Simulation summary

Within MACE-MPA-0 (machine-learned potential), the V_Pd (q = 0) defect (site 6 of 7) in triclinic Pt2Pd13 [P-1] (30-atom cell, Pd-rich) is found to have an E_form of 1.20 eV.